With rMS-RPBEl, we obtain for VW2CN2 [Amm2] a density of states within about 0.2 eV of the Fermi level of 0.351 states/eV per atom.
Calculations on cubic MgYAuGa [F-43m, #216] (uniaxially strained by +1% along [110]) with r²SCAN (remark: doubtful) yield a density of states within about 0.2 eV of the Fermi level of 0.319 states/eV per atom and a mean Fermi velocity of 8.827 10⁵ m/s.
With HISS, we obtain for tetragonal germanium monoarsenide [I4mm, #107] a density of states within about 0.2 eV of the Fermi level of 0.179 states/eV per atom and a mean Fermi velocity of 17.91 10⁵ m/s.
Calculations on cubic W<sub>3</sub>Hg [Pm-3n, #223] with rMS-RPBEl yield a density of states within about 0.2 eV of the Fermi level of 0.365 states/eV per atom.